* PtPd2Ga (P4/mmm): HSE06 ΔHf -0.6 eV/atom